Simulation summary

1. 3C-CSi, selenium on the carbon site, charge +1, 1 unpaired electron, no free-carrier scattering: HSE06 (partly with r2SCAN force constants) + T-matrix and Boltzmann transport (remark: the same calculation in r2SCAN missed its lab check on dopants that give free carriers; the defect's scattering is probably a little low; leaves out scattering by the defect's spin or reorientation; may not be converged in the phonon mesh; rough, as it's largely extrapolated to long waves) lattice thermal conductivity at 300 K (1e21 defects/cm³) 83.8 W/(m K)